According to PBEsol, Mg3ZnSe4 (No. 215) has a density of 3.742 g/cm3, an avg. NN distance r_NN of 2.502 Å, a cell length a of 5.863 Å, a mean bond length at the Zn site for 4-fold coordination of 2.465 Å and a mean bond length at the Mg site for 4-fold coordination of 2.564 Å. At the r2SCAN level, HfZrTi2Si4Ge4 (No. 3) shows a density of 6.629 g/cm3, an avg. NN distance r_NN of 2.601 Å, a cell length a of 6.185 Å, a cell parameter along the b axis of 5.027 Å, a length of lattice vector c of 6.192 Å and a β (conventional cell) of 91.39 °. At the PBEsol level, K2BrCl (No. 123) shows a density of 2.859 g/cm3, an avg. NN distance r_NN of 3.317 Å, a mean bond length at the Cl site for 8-fold coordination of 3.317 Å and a mean bond length at the Br site for 8-fold coordination of 3.317 Å. According to PBEsol, Sr4HfZr3O12 (No. 83) has a density of 6.042 g/cm3, an avg. NN distance r_NN of 2.179 Å, a cell length a of 5.735 Å, a length of lattice vector c of 8.311 Å, a mean bond length at the Hf site for 6-fold coordination of 2.068 Å and a mean bond length at the Zr site for 6-fold coordination of 2.085 Å. At the PBE level, Li4Bi2NbSbO12 (Imm2) shows a density of 4.559 g/cm3, an avg. NN distance r_NN of 1.943 Å, a cell length a of 6.936 Å, a cell parameter along the b axis of 11.81 Å, a length of lattice vector c of 7.577 Å and a mean bond length at the Nb site for 5-fold coordination of 1.963 Å. According to rVV10, WMoTeS3 (No. 156) has a density of 6.857 g/cm3, an avg. NN distance r_NN of 2.499 Å, a cell length a of 3.301 Å, a length of lattice vector c of 12.92 Å, a mean bond length at the Te site for 3-fold coordination of 2.740 Å and a mean bond length at the S site for 3-fold coordination of 2.452 Å. At the PBE+D3(BJ) level, Al3GaTe2SeS (No. 156) shows a density of 4.051 g/cm3, an avg. NN distance r_NN of 2.506 Å, a cell length a of 3.862 Å, a length of lattice vector c of 16.40 Å, a mean bond length at the Ga site for 4-fold coordination of 2.587 Å and a mean bond length at the Al site for 4-fold coordination of 2.511 Å. According to PBE, Co3Tc (No. 221) has a density of 10.05 g/cm3, an avg. NN distance r_NN of 2.522 Å, a cell length a of 3.567 Å, a mean bond length at the Tc site for 12-fold coordination of 2.522 Å and a mean bond length at the Co site for 12-fold coordination of 2.522 Å. According to PBEsol, K12C2TeSe (P2/m) has a density of 1.647 g/cm3, an avg. NN distance r_NN of 3.049 Å, a cell length a of 9.394 Å, a cell parameter along the b axis of 5.383 Å, a β (conventional cell) of 102.2 ° and a mean bond length at the Se site for 6-fold coordination of 3.245 Å. According to PBE, Hf3TaW2N6 (No. 174) has a density of 13.77 g/cm3, an avg. NN distance r_NN of 2.131 Å, a cell length a of 5.255 Å, a length of lattice vector c of 5.892 Å, a mean bond length at the W site for 6-fold coordination of 2.136 Å and a mean bond length at the Ta site for 6-fold coordination of 2.209 Å. According to LDA, HfTaZr6Si8 (No. 6) has a density of 7.059 g/cm3, an avg. NN distance r_NN of 2.558 Å, a cell length a of 6.827 Å, a cell parameter along the b axis of 3.742 Å, a length of lattice vector c of 10.42 Å and a β (conventional cell) of 90.24 °. According to r2SCAN, PtPd3Ge4 (No. 36) has a density of 10.31 g/cm3, an avg. NN distance r_NN of 2.491 Å, a cell length a of 7.231 Å, a cell parameter along the b axis of 12.45 Å, a length of lattice vector c of 5.761 Å and a mean bond length at the Ge site for 8-fold coordination of 2.682 Å. According to PBE+D3(BJ), NaAgGa2Br8 (No. 38) has a density of 3.779 g/cm3, an avg. NN distance r_NN of 2.443 Å, a cell length a of 10.63 Å, a cell parameter along the b axis of 10.56 Å, a length of lattice vector c of 7.115 Å and a mean bond length at the Na site for 4-fold coordination of 2.886 Å. At the r2SCAN level, Tl3SiF7 (No. 127) shows a density of 7.121 g/cm3, an avg. NN distance r_NN of 2.110 Å, a cell length a of 7.840 Å, a length of lattice vector c of 5.875 Å and a mean bond length at the Si site for 6-fold coordination of 1.700 Å. At the LDA level, CdZn5S2O4 (P3m1) shows a density of 5.511 g/cm3, an avg. NN distance r_NN of 2.021 Å, a cell length a of 3.421 Å, a length of lattice vector c of 16.86 Å, a mean bond length at the O site for 4-fold coordination of 2.046 Å and a mean bond length at the S site for 4-fold coordination of 2.232 Å. At the PBEsol level, SiGeO4 (No. 186) shows a density of 2.359 g/cm3, an avg. NN distance r_NN of 1.638 Å, a cell length a of 5.475 Å, a length of lattice vector c of 8.935 Å, a mean bond length at the Si site for 4-fold coordination of 1.619 Å and a mean bond length at the Ge site for 4-fold coordination of 1.733 Å. According to PBE+D3(BJ), MoW3Se12 (P4) has a density of 5.969 g/cm3, an avg. NN distance r_NN of 2.353 Å, a cell length a of 6.196 Å, a length of lattice vector c of 11.56 Å, a mean bond length at the W site for 5-fold coordination of 2.417 Å and a mean bond length at the Mo site for 5-fold coordination of 2.420 Å. At the PBEsol level, Y2PBr3 (P4/mmm) shows a density of 4.315 g/cm3, an avg. NN distance r_NN of 2.772 Å, a cell length a of 5.591 Å, a length of lattice vector c of 5.522 Å and a mean bond length at the Br site for 2-fold coordination of 2.772 Å. At the PBEsol level, Co3Ir (No. 221) shows a density of 13.72 g/cm3, an avg. NN distance r_NN of 2.509 Å, a cell length a of 3.548 Å, a mean bond length at the Ir site for 12-fold coordination of 2.509 Å and a mean bond length at the Co site for 12-fold coordination of 2.509 Å. At the PBE level, MnFePdNi2Pt3 (No. 38) shows a density of 13.80 g/cm3, an avg. NN distance r_NN of 2.669 Å, a cell length a of 3.716 Å, a cell parameter along the b axis of 7.714 Å, a length of lattice vector c of 7.725 Å and a mean bond length at the Ni site for 12-fold coordination of 2.696 Å. At the r2SCAN level, Hf5Zr3C2N6 (No. 6) shows a density of 11.06 g/cm3, an avg. NN distance r_NN of 2.261 Å, a cell length a of 5.606 Å, a cell parameter along the b axis of 3.235 Å, a length of lattice vector c of 10.72 Å and a β (conventional cell) of 100.1 °. At the PBE level, Li4Hf2MoWO12 (C2) shows a density of 5.648 g/cm3, an avg. NN distance r_NN of 1.971 Å, a cell length a of 10.54 Å, a cell parameter along the b axis of 9.796 Å, a length of lattice vector c of 5.110 Å and a β (conventional cell) of 107.2 °. According to r2SCAN, La2B4O8BrCl (No. 1) has a density of 4.239 g/cm3, an avg. NN distance r_NN of 1.679 Å, a cell length a of 4.242 Å, a cell parameter along the b axis of 6.640 Å, a length of lattice vector c of 8.334 Å and an average nearest-neighbor distance for chlorine atoms of 2.932 Å. According to PBEsol, YScTa2Ga4As4 (No. 21) has a density of 8.630 g/cm3, an avg. NN distance r_NN of 2.689 Å, a cell length a of 8.848 Å, a cell parameter along the b axis of 9.070 Å, a length of lattice vector c of 5.152 Å and a mean bond length at the Sc site for 10-fold coordination of 2.828 Å. According to r2SCAN, CsRbPdBr3Cl3 (No. 5) has a density of 3.972 g/cm3, an avg. NN distance r_NN of 2.681 Å, a cell length a of 10.20 Å, a cell parameter along the b axis of 10.43 Å, a length of lattice vector c of 7.303 Å and a β (conventional cell) of 133.8 °. At the PBEsol level, YCo2Ni2B (No. 21) shows a density of 7.845 g/cm3, an avg. NN distance r_NN of 2.215 Å, a cell length a of 4.899 Å, a cell parameter along the b axis of 8.463 Å, a length of lattice vector c of 6.840 Å and a mean bond length at the Ni site for 2-fold coordination of 2.224 Å. According to r2SCAN, MoWP2O10 (P4mm) has a density of 5.189 g/cm3, an avg. NN distance r_NN of 1.630 Å, a cell length a of 6.475 Å, a length of lattice vector c of 3.829 Å, an average nearest-neighbor distance for molybdenum atoms of 1.911 Å and an average nearest-neighbor distance for tungsten atoms of 1.887 Å. According to PBEsol, AlAg3 (No. 221) has a density of 8.981 g/cm3, an avg. NN distance r_NN of 2.841 Å, a cell length a of 4.017 Å, a mean bond length at the Al site for 12-fold coordination of 2.841 Å and a mean bond length at the Ag site for 12-fold coordination of 2.841 Å. Measurements on AlAg3 (Mn type (cP20), P4332) find a density of 8.7 g/cm³. According to PBEsol, Al3GaP2As2 (No. 6) has a density of 3.490 g/cm3, an avg. NN distance r_NN of 2.386 Å, a cell length a of 5.561 Å, a cell parameter along the b axis of 3.938 Å, a length of lattice vector c of 7.874 Å and a β (conventional cell) of 90.03 °. According to PBE, Mn4Co3NiAl4Si4 (No. 215) has a density of 6.231 g/cm3, an avg. NN distance r_NN of 2.428 Å, a cell length a of 5.646 Å, a mean bond length at the Co site for 8-fold coordination of 2.436 Å and a mean bond length at the Ni site for 8-fold coordination of 2.473 Å. According to PBEsol, Hf3VSi4Ge4 (No. 21) has a density of 8.720 g/cm3, an avg. NN distance r_NN of 2.604 Å, a cell length a of 8.533 Å, a cell parameter along the b axis of 8.833 Å, a length of lattice vector c of 4.999 Å and a mean bond length at the V site for 10-fold coordination of 2.733 Å. At the rev-vdW-DF2 level, Ge4Se3S (Pm) shows a density of 5.088 g/cm3, an avg. NN distance r_NN of 2.543 Å, a cell length a of 4.371 Å, a cell parameter along the b axis of 3.840 Å, a length of lattice vector c of 10.88 Å and a β (conventional cell) of 90.36 °.